Calculated properties

Within r2SCAN on HSE06 geometries, the vacancy–S complex (V_Ga–S_N) in gallium mononitride (charge -1, spin 1/2, about C1 symmetry, nucleus: Ga with 4 N at 1.94 to 1.95 Å, 4.73 Å from the atom with the most spin) is found to have a quadrupole coupling eQVzz/h of ⁶⁹Ga of -1.97 MHz and a net spin on the atom (in its Voronoi cell) of 0.003 electrons.

polar o-HfO2 with 6.25% of the cations replaced by Li and 4.69% of the O sites left vacant as compensation (cell and ions relaxed to zero stress, single Hf30Li2O61 SQS cell) was studied in GGA-PBEsol (remark: not checked against measurements), where its lattice constant a equals 5.192 Å, its lattice constant b equals 5.027 Å and its lattice constant c equals 5.073 Å.

a lone Na ad-atom directly on TiN(100), with no layer in between was studied in RPBE (remark: the same calculation in r2SCAN+rVV10 missed its lab check on barriers; the program warned about an electronic state), where its hopping diffusion barrier in the easiest direction equals 0.055 eV.

Within ωB97M-V/C-PCM//B3LYP-D4, the H2O + GeF(OH)(GeH3)2 reaction yielding GeH4 + GeF(OH)2(GeH3) in water (undissociated species, c = 1 mol/L, pure H2O as implicit solvent only) (remark: checked against only a few measurements) is found to have a Gibbs energy of reaction at 25 °C of -25.9 kJ/mol.

Within PBEsol on HSE06 geometries, the Sc–Sc complex (Sc_Hf–Sc_Hf) in ordered Hf0.5Zr0.5O2 (Pc) (polar orthorhombic phase, Hf and Zr in alternate (001) planes, charge -1, spin 1/2, about C1 symmetry, nucleus: Sc with 7 O at 2.06 to 2.30 Å, part of the defect, 2.25 Å from the atom with the most spin) (remark: not checked against measurements; this charge is never the stable one) is found to have a quadrupole coupling eQVzz/h of ⁴⁵Sc of 13.8 MHz.

Within DD-r2SCAN, interstitial C in C (Fd-3m) (net spin 1 μB at charge -1 and 0 μB at charge -2, in a metastable form at charge -1) (remark: such values missed their lab check) is found to have an emission width at 0 K (electron capture at charge -1) of 0.19 eV and an emission width at 0 K (hole capture at charge -2) of 0.20 eV.

An unsupported (001) film with a thickness of 1.14 nm, made of tantalum monophosphide (I4_1md) (8-atomic-layer asymmetric slab, ordered O adsorption on the Ta-terminated top side at 9 × 10¹⁴ atoms/cm², 300 K, conduction along the high-conductance in-plane <100> axis) was studied in PBEsol on rescaled r2SCAN geometries (remark: not checked against measurements), where its ballistic conductance per width equals 4.93 G₀/nm, its ballistic conductance per cross-sectional area equals 0.337 ×10¹⁵ S/m², its ratio to the bulk's ballistic conductance per area equals 6.61 and its ratio to the bulk's conductivity (at the same constant relaxation time) equals 6.19.

an isolated Ga adatom on θ-TaN (0001) whose next N sites are all taken by NH was studied in RPBE (remark: the same calculation in r2SCAN+rVV10 missed its lab check on metal adatoms; an idealized termination), where its adsorption energy from the free atom (negative if bound) equals -1.667 eV.

ruthenocene on clean Au(111) (not dissociated, surface concentration 0.86E14 cm-2) was studied in r2SCAN+rVV10 (remark: this method missed its lab check; the real surface's reconstruction is left out), where its adsorption energy (negative if bound) equals -0.82 eV.

Ga-site Pd (Pd_Ga) in gallium monophosphide (spin state with total moment 2 μB for defect charge -1 and 1 μB for defect charge -2) was studied in HISS (remark: the spin is unsure; such values missed their lab check), where its relaxation energy (charge -1, from the geometry of charge -2) equals 0.19 eV, its Huang Rhys factor (charge -1, from the geometry of charge -2) equals 10, its effective phonon energy (charge -1, along the -1/-2 configuration coordinate) equals 17 meV, its relaxation energy (charge -2, from the geometry of charge -1) equals 0.18 eV, its Huang Rhys factor (charge -2, from the geometry of charge -1) equals 9.9 and its effective phonon energy (charge -2, along the -1/-2 configuration coordinate) equals 16 meV.

Tc on Ti's site in tetragonal SrTiO3 (I4/mcm) (charge 0, spin 3/2, about C1 symmetry, nucleus: O with 1 Ti at 1.96 Å, 1 Tc at 1.97 Å and 3 Sr at 2.73 to 2.78 Å, 1.97 Å from the atom with the most spin, mean of 2 alike) was studied in r2SCAN on HSE06 geometries (remark: some of the distortion may be the host's own), where its quadrupole coupling eQVzz/h of ¹⁷O equals -2.71 MHz and its net spin on the atom (in its Voronoi cell) equals 0.107 electrons.

Within ωB97X-D3(BJ), the transition state of the gas-phase ligand exchange Mo(CH2CHCH2)Cp(CO)2 + GeH4 → MoHCp(CO)2 + GeH3CH2CHCH2 (singlet path, step 1 of 2) is found to have a Ge-C distance (bond that the reaction forms) of 3.82 Å and a Ge-C Mayer bond order (bond that the reaction forms) of 0.00.

Within GGA-PBEsol, Mo diffusion along the symmetric tilt grain boundary of hcp Ru with boundary plane (20-21) and tilt axis [1-210] (remark: the same calculation in r2SCAN missed its lab check) is found to have an energy of the substitutional Mo above the most stable state of Mo there of 0.00 eV and an energy of the pair of substitutional Mo and a vacancy on Ru sites above the most stable state of Mo there of 1.81 eV.

Int-2 in the acidic hydrolytic breaking of the silicon–nitrogen bond of SiF3–NHSiH3 (cluster model for silicon nitride) with aqueous H3O⁺ (4 further explicit waters, etchant at 1 mol/L, associative path; at this point: adduct) was studied in ωB97M-V/SMD//B3LYP-D4, where its Si-N Wiberg bond order (bond to the leaving group) equals 0.45, its intrinsic atomic orbital charge on the central Si equals 2.02 e, its intrinsic atomic orbital charge on the leaving N equals -0.95 e and its Si-O Wiberg bond order (new bond) equals 0.71.

Within rev-vdW-DF2, the reaction SiHCl3* → SiHCl2* + Cl* on Si-terminated PtSi(011) (axes b < a < c) precovered with 6.3 Cl per nm² (periodic surface cell of 1.58 square nanometres) (remark: this method missed its lab check on clean surfaces' barriers; the layer rearranges into a higher form than its reference, and a lower one may exist; the barrier may be too high, as the path starts above the reactants' lowest state; the surface itself rearranges) is found to have a reverse activation barrier from the separately adsorbed products of 1.48 eV.

TaH3Br2 + SiH4 → TaH4Br + SiH3Br (gas-phase ligand exchange) was studied in PBE0-D3(BJ)//ωB97X-D3(BJ) (remark: not checked against measurements; the saddle lies below the separated products), where its activation enthalpy at 298 K (from separated reactants, singlet path) equals 52.0 kJ/mol.

A surface Ti atom (bonded to 7 Si, and to O of the adsorbate; 0.1 Å below the adsorbate-free surface's top heavy atom; one of 2 alike) beside reacted SO2 (split into 2 × O (on Si and Ti) and S (on Si and Ti)) on clean (001)-oriented C54 TiSi2 surface (adsorption density 0.64 nm⁻²) was studied in PBEsol ΔSCF on r2SCAN+rVV10 geometries (remark: its lab check passed, but had no case like this; the thin slab distorts; the surface is metastable, as it has a lower form; other products may be lower), where its core-level Ti 2p3/2 binding-energy shift (relative to the substrate's own line) equals 0.47 eV.

Within HSE, the Y–Y complex (Y_Zr–Y_Zr) in zircon (ZrSiO4) (charge -1, spin 1/2, about Cs symmetry, nucleus: O with 1 Si at 1.60 Å and 2 Zr at 2.15 to 2.30 Å, 2.65 Å from the atom with the most spin, mean of 2 alike) (remark: the sign means little, as η is near 1) is found to have a quadrupole coupling eQVzz/h of ¹⁷O of 2.41 MHz and a field-gradient asymmetry η of 1.

An interstitial Na atom (Na_i) in hafnium(IV) carbide (Fm-3m) was studied in optB86b-vdW on r2SCAN geometries (remark: not checked against measurements), where its solution energy (against bulk Na) equals 8.78 eV.

Within PBEsol on HSE06 geometries, the Zr–Lu complex (Zr_Hf–Lu_Hf) in monoclinic hafnium dioxide (charge 0, spin 1/2, about C1 symmetry, nucleus: Hf with 7 O at 2.04 to 2.21 Å, 2.21 Å from the atom with the most spin) is found to have a net spin on the atom (in its Voronoi cell) of -0.009 electrons.

Within r2SCAN+rVV10, a single-atom Ti adsorbate on free-standing monolayer 2H-WS2 at −2% biaxial strain (remark: the same atoms are lower as another defect; not checked against measurements) is found to have a formation energy when neutral (from hcp Ti) of 3.03 eV.

An O atom (bonded to 2 In and 1 Ga; 3.18 Å from the defect) at interstitial H (charge +1; as a hydroxyl; nearest metals Ga at 2.4 Å, Ga at 2.5 Å, In at 2.6 Å, Ga at 2.9 Å and In at 3.3 Å) in amorphous oxide of In and Ga in the atomic ratio 1:2 was studied in r²SCAN (remark: such values missed their lab check; a learned potential made the glass; includes a lasting rearrangement of the glass), where its quadrupole coupling C_Q of ¹⁷O equals 5.69 MHz and its field-gradient asymmetry η equals 0.15.

Within ωB97M-V/SMD//B3LYP-D4, the first transition state in the aqueous cleavage of the Si-Cl bond of Si(SiH3)3-Cl (a cluster model of silicon after a halogen's etch) by HF (3 further explicit waters, etchant at 1 mol/L, associative path; at this point: Si-F forms and H transfer) is found to have a Si-Cl Wiberg bond order (bond to the leaving group) of 0.70, an intrinsic atomic orbital charge on the central Si of 0.26 e, an intrinsic atomic orbital charge on the leaving Cl of -0.46 e and a Si-F Wiberg bond order (forming bond) of 0.10.

The removal of one surface atom as H2O(g) on hydroxylated α-Al2O3(1-102), with 4.1 terminal OH and 4.1 bridging OH per nm², after adsorbing 4.9 HF per nm² (in-plane supercell area: 1.22 nm2) was studied in rev-vdW-DF2//r2SCAN+rVV10 (remark: not checked against measurements; an upper bound; the starting surface has a lower form), where its removal energy (at the easiest site found, with any ligands taken from the surface) equals 0.70 eV.

Within harmonic transition-state theory on rev-vdW-DF2, the reaction Ir(C2H4)(Cp)* → Ir(Cp)* + C2H4* on Ir(100) (remark: this method missed its lab check on barriers; close to its periodic image, so may depend on the cell's size) is found to have a log10 of the backward rate constant in s⁻¹ (300 °C, per site at unit coverages) of 0.7.

A Ga atom (with a share of the trapped electrons; neighbours O at 1.90, 1.90 and 1.94 Å; nearest metal Ga at 2.65 Å; 1.55 Å from the defect) at an O vacancy (charge 0; the missing O was bonded to 3 Ga; nearest metals Ga at 1.5 Å, Ga at 1.6 Å, Ga at 2.1 Å, Ga at 3.3 Å and Ga at 3.4 Å) in amorphous oxide of In and Ga in the atomic ratio 1:5 was studied in LAK ΔSCF on r2SCAN geometries (remark: not checked against measurements; a learned potential made the glass), where its core-level Ga 2p binding-energy shift (relative to its element's mean in the defect-free film) equals -0.19 eV.

an isolated W adatom on Mo(110) whose top layer contains Au at a fraction of 1/4 was studied in transition-state theory on RPBE with r2SCAN+rVV10's prefactor (remark: not checked against measurements; the adatom is metastable, as it's lower once it enters or rearranges the surface; the added element's arrangement is assumed), where its rate per path of hopping in the easiest direction (25 °C) equals 1.7e-10 s⁻¹, its rate per path of hopping in the easiest direction (100 °C) equals 4.8e-06 s⁻¹, its rate per path of hopping in the easiest direction (250 °C) equals 0.57 s⁻¹ and its rate per path of hopping in the easiest direction (400 °C) equals 370 s⁻¹.

an N vacancy with added H near the interface of Si3N4 on Si(001) (3.7 Å into the amorphous Si3N4 from interface 1) was studied in r²SCAN (remark: one site in one model; not checked against measurements), where its passivation reaction energy (negative if exothermic) exchanging atoms with H2 molecules (Fermi level at mid-gap of Si) equals -0.76 eV.

Within PBEsol on r2SCAN geometries, Co on Si's site in IrSi (Pnma) (rich limits set by the pure elements or spontaneous vacancies, ignoring other compounds) (remark: not checked against measurements) is found to have a solution energy (Ir-rich, Co from bulk Co) of 1.67 eV and a solution energy (Si-rich, Co from bulk Co) of 3.13 eV.

Within r2SCAN+rVV10, one Sc atom on a substrate-free 1T-HfS2 single layer with an isolated S vacancy in the upper atomic plane of S (remark: this method missed its lab check; may not be converged) is found to have an energy relative to the free atom (at the transition state for passing through) of -1.66 eV, an energy relative to bulk Sc (at the transition state for passing through) of 2.54 eV and an energy relative to an adatom on the pristine sheet (at the transition state for passing through) of 2.60 eV.

Within GGA-PBEsol, the band of the wag of CH2 bonded to C and N (one mode per cell) at the reacting site after the step (O)2Hf(NEtMe)2* + H2O → (O)2Hf(NEtMe)(OH)* + HNEtMe (earlier: Hf(NEtMe)4 binds at O-H and loses NEtMe as HNEtMe, then the grafted group loses NEtMe as HNEtMe to another O-H) on amorphous SiO2 with 4.1 OH/nm² (slab model with a cell area of 1.5 nm²) (remark: not checked against measurements; one small patch, and a learned potential made the glass; the product may have lower forms) is found to have an infrared intensity (per cell, field normal to the surface) of 0.5 km/mol.

An O atom (bonded to 3 In; 2.98 Å from the defect) at interstitial H (charge +1; as a hydroxyl; nearest metals In at 2.6 Å, Zn at 2.6 Å, In at 2.7 Å, In at 2.7 Å and In at 3.0 Å) in amorphous oxide of In and Zn in the atomic ratio 2:1 was studied in r²SCAN (remark: not checked against measurements; a learned potential made the glass; includes a lasting rearrangement of the glass; without the cell's charged background, about 0.2 eV higher per unit of positive charge; with the core hole its sign may differ), where its initial-state O 1s binding-energy shift (relative to its element's mean in the defect-free film) equals -0.14 eV and its initial-state O 1s binding-energy shift (relative to the same atom without the defect) equals 0.05 eV.